DFT results

When the aqueous cleavage of the Si-O bond of SiH3-OH by water (3 further explicit waters, in pure water, associative path) is calculated with B3LYP-D4/C-PCM (remark: this method missed its lab check), the Gibbs energy rise at 25 °C (between the two points that set ωB97M-V's barrier) is 98.1 kJ/mol.

We ran B3LYP-D4/C-PCM on the aqueous cleavage of the Si-N bond of SiF3-NHSiF3 (a cluster model of silicon nitride) by H3PO4 (3 further explicit waters, etchant at 1 mol/L, associative path) (remark: this method missed its lab check; ωB97M-V's Si-N barriers are far below those from measured etch rates) and found that its Gibbs energy rise at 25 °C (between the two points that set ωB97M-V's barrier) is 50.0 kJ/mol.

When the Si-N bond-breaking step in wet etching of SiCN (modeled by the SiF3-NHCH3 cluster) by liquid water (3 further explicit waters, in pure water, associative path) is calculated with B3LYP-D4/C-PCM (remark: this method missed its lab check; ωB97M-V's Si-N barriers are far below those from measured etch rates), the Gibbs energy rise at 25 °C (between the two points that set ωB97M-V's barrier) is 53.2 kJ/mol.

When OH⁻ attack on a Cd(OH)(H2O)2-TeH cluster representing CdTe with Cd–Te bond rupture in aqueous medium (3 further explicit waters, etchant at 1 mol/L, hydrolysis) is calculated with B3LYP-D4/C-PCM (remark: this method missed its lab check; the metal has fewer neighbors than in many solids, so may react far more easily than its film; the metal may hold too few waters; ωB97M-V's barriers on metals are below measured ones), the Gibbs energy rise at 25 °C (between the two points that set ωB97M-V's barrier) is 62.7 kJ/mol.

We ran B3LYP-D4/C-PCM on the HF2⁻/NH4⁺ etching of the Ge-H bond of the GeH(SiH3)2-H cluster (model for SiGe) in water (3 further explicit waters, etchant at 1 mol/L, its parts already together, direct path with no adduct) (remark: this method missed its lab check; ωB97M-V's barriers for Ge and SiGe are far above those from measured etch rates) and found that its Gibbs energy rise at 25 °C (between the two points that set ωB97M-V's barrier) is 134.8 kJ/mol.

We ran B3LYP-D4/C-PCM on the aqueous cleavage of the Si-C bond of SiH-CH2 at a corner of the cage Si4(CH2)6, whose other corners bear H (a cluster model of SiC) by HF2⁻ (3 further explicit waters, etchant at 1 mol/L, direct path with no adduct) (remark: this method missed its lab check) and found that its Gibbs energy rise at 25 °C (between the two points that set ωB97M-V's barrier) is 183.2 kJ/mol.

We ran B3LYP-D4/C-PCM on the aqueous oxidation of the Si-Ge bond of Si(OH)2-Ge on an edge of a ten-atom cage cut from silicon and capped with H, as on a (100) face, with Si elsewhere (a cluster model of SiGe) by H2O2 (3 further explicit waters, etchant at 1 mol/L, multistep oxidation) (remark: this method missed its lab check; ωB97M-V's barriers for Ge and SiGe are far above those from measured etch rates) and found that its Gibbs energy rise at 25 °C (between the two points that set ωB97M-V's barrier) is 73.3 kJ/mol.

We ran B3LYP-D4/C-PCM on the oxidative attack of H2O2 together with HF on the Si–Si bond of the silicon model cluster SiHF2-SiH3 in water (3 further explicit waters, etchant at 1 mol/L, its parts already together, multistep oxidation) (remark: this method missed its lab check) and found that its Gibbs energy rise at 25 °C (between the two points that set ωB97M-V's barrier) is 49.7 kJ/mol.

When the oxidation by aqueous H2O2 plus F⁻ anion of the Si-Si back bond of SiH(OH)-Si on an edge of an H-capped Si10 cluster ((100) model) (3 further explicit waters, etchant at 1 mol/L, its parts already together, multistep oxidation) is calculated with B3LYP-D4/C-PCM (remark: this method missed its lab check), the Gibbs energy rise at 25 °C (between the two points that set ωB97M-V's barrier) is 66.7 kJ/mol.

We ran B3LYP-D4/C-PCM on HO2⁻-mediated Si–H bond oxidation of the Si model cluster SiH(SiH3)(OH)–H in water (3 further explicit waters, etchant at 1 mol/L, multistep oxidation) (remark: this method missed its lab check) and found that its Gibbs energy rise at 25 °C (between the two points that set ωB97M-V's barrier) is 59.9 kJ/mol.

We ran B3LYP-D4/C-PCM on the neutral hydrolysis of the Si-O bond in the silicon oxynitride cluster model Si(OH)3-OSi(NH2)3 in water (3 further explicit waters, in pure water, associative path) (remark: this method missed its lab check) and found that its Gibbs energy rise at 25 °C (between the two points that set ωB97M-V's barrier) is 71.5 kJ/mol.

We ran B3LYP-D4/C-PCM on the aqueous cleavage of the Sn-O bond of Sn(OH)3-OSn(OH)3 (a cluster model of SnO2) by water (6 further explicit waters, in pure water, hydrolysis) (remark: this method missed its lab check; a structure keeps a stray imaginary mode; the metal has fewer neighbors than in many solids, so may react far more easily than its film; the metal may hold too few waters; ωB97M-V's barriers on metals are below measured ones; forms with a further bridge, which can be much lower, were left out) and found that its Gibbs energy rise at 25 °C (between the two points that set ωB97M-V's barrier) is 55.1 kJ/mol.

When OH⁻ attack on a Ge(SiH3)(OH)2-SiH3 cluster representing SiGe with Ge–Si bond rupture in aqueous medium (1 further explicit water, etchant at 1 mol/L, associative path) is calculated with B3LYP-D4/C-PCM (remark: this method missed its lab check; with so few waters the barrier may be far off; ωB97M-V's barriers for Ge and SiGe are far above those from measured etch rates), the Gibbs energy rise at 25 °C (between the two points that set ωB97M-V's barrier) is 75.0 kJ/mol.

When the aqueous cleavage of the Sn-O bond of Sn(OH)3-OIn(OH)2(H2O) (a cluster model of an oxide of In, Ga, Zn or Sn, such as IGZO or ITO) by acid hydrolysis with H3O⁺ (3 further explicit waters, etchant at 1 mol/L, hydrolysis) is calculated with B3LYP-D4/C-PCM (remark: this method missed its lab check; the metal has fewer neighbors than in many solids, so may react far more easily than its film; the metal may hold too few waters; ωB97M-V's barriers on metals are below measured ones; forms with a further bridge, which can be much lower, were left out), the Gibbs energy rise at 25 °C (between the two points that set ωB97M-V's barrier) is 51.2 kJ/mol.

When Hf–O bond cleavage in Hf(OH)F2-OHf(OH)3 (a cluster model of HfO2) by HF in aqueous solution (3 further explicit waters, etchant at 1 mol/L, a path on which the metal first binds the new group) is calculated with B3LYP-D4/C-PCM (remark: this method missed its lab check; the metal has fewer neighbors than in many solids, so may react far more easily than its film; the metal may hold too few waters; ωB97M-V's barriers on metals are below measured ones; forms with a further bridge, which can be much lower, were left out), the Gibbs energy rise at 25 °C (between the two points that set ωB97M-V's barrier) is 55.7 kJ/mol.

We ran B3LYP-D4/C-PCM on aqueous W-O scission with F⁻ as the etching species (WO2(OH)-OWO2OH cluster for WO3) (3 further explicit waters, etchant at 1 mol/L, a path on which the metal first binds the new group) (remark: this method missed its lab check; rough, as its top isn't a saddle; the metal has fewer neighbors than in many solids, so may react far more easily than its film; the metal may hold too few waters; ωB97M-V's barriers on metals are below measured ones; forms with a further bridge, which can be much lower, were left out) and found that its Gibbs energy rise at 25 °C (between the two points that set ωB97M-V's barrier) is 56.7 kJ/mol.

We ran B3LYP-D4/C-PCM on Si–O bond cleavage in SiF3-OSi(OH)3 (a cluster model of SiO2) by H3PO4 in aqueous solution (6 further explicit waters, etchant at 1 mol/L, associative path) (remark: this method missed its lab check; a lower path may exist) and found that its Gibbs energy rise at 25 °C (between the two points that set ωB97M-V's barrier) is 23.6 kJ/mol.

When aqueous Si-O scission with F⁻ as the etching species (SiH2(GeH3)-OH cluster for SiGe) (3 further explicit waters, etchant at 1 mol/L, associative path) is calculated with B3LYP-D4/C-PCM (remark: this method missed its lab check; rough, as its top isn't a saddle), the Gibbs energy rise at 25 °C (between the two points that set ωB97M-V's barrier) is 87.6 kJ/mol.

When In–N bond cleavage in In(OH)2(H2O)-NHIn(OH)2(H2O) (a cluster model of InN) by HF in aqueous solution (3 further explicit waters, etchant at 1 mol/L, a path on which the metal first binds the new group) is calculated with B3LYP-D4/C-PCM (remark: this method missed its lab check; the metal has fewer neighbors than in many solids, so may react far more easily than its film; the metal may hold too few waters; ωB97M-V's barriers on metals are below measured ones; forms with a further bridge, which can be much lower, were left out), the Gibbs energy rise at 25 °C (between the two points that set ωB97M-V's barrier) is 57.8 kJ/mol.

When Si–Si bond scission in SiH(SiH3)(OH)-SiH3 (Si cluster model) by aqueous F⁻ in the presence of NH4⁺ (3 further explicit waters, etchant at 1 mol/L, its parts already together, associative path) is calculated with B3LYP-D4/C-PCM (remark: this method missed its lab check), the Gibbs energy rise at 25 °C (between the two points that set ωB97M-V's barrier) is 83.4 kJ/mol.

When the aqueous cleavage of the Si-O bond of Si-OH at a corner of the cube Si8O12, whose other corners bear H (a cluster model of SiO2) by HF2⁻ (3 further explicit waters, etchant at 1 mol/L, associative path) is calculated with B3LYP-D4/C-PCM (remark: this method missed its lab check), the Gibbs energy rise at 25 °C (between the two points that set ωB97M-V's barrier) is 64.1 kJ/mol.

We ran B3LYP-D4/C-PCM on Sn–O bond cleavage in Sn(OH)3-OSn(OH)3 (a cluster model of SnO2) by H3PO4 in aqueous solution (4 further explicit waters, etchant at 1 mol/L, a path on which the metal first binds the new group) (remark: this method missed its lab check; rough, as its top isn't a saddle; the metal has fewer neighbors than in many solids, so may react far more easily than its film; the metal may hold too few waters; ωB97M-V's barriers on metals are below measured ones; forms with a further bridge, which can be much lower, were left out) and found that its Gibbs energy rise at 25 °C (between the two points that set ωB97M-V's barrier) is 33.9 kJ/mol.

We ran B3LYP-D4/C-PCM on the aqueous cleavage of the Ga-N bond of Ga(OH)F(H2O)-NHGa(OH)2(H2O) (a cluster model of GaN) by HF with H3O⁺ (3 further explicit waters, etchant at 1 mol/L, its parts already together, a path on which the metal first binds the new group) (remark: this method missed its lab check; the metal has fewer neighbors than in many solids, so may react far more easily than its film; the metal may hold too few waters; ωB97M-V's barriers on metals are below measured ones; forms with a further bridge, which can be much lower, were left out) and found that its Gibbs energy rise at 25 °C (between the two points that set ωB97M-V's barrier) is 88.2 kJ/mol.

We ran B3LYP-D4/C-PCM on the aqueous cleavage of the Si-H bond of Si(OH)-H on an edge of a ten-atom cage cut from silicon and capped with H, as on a (100) face (a cluster model of silicon) by F⁻ with NH4⁺ (3 further explicit waters, etchant at 1 mol/L, its parts already together, associative path) (remark: this method missed its lab check) and found that its Gibbs energy rise at 25 °C (between the two points that set ωB97M-V's barrier) is 89.4 kJ/mol.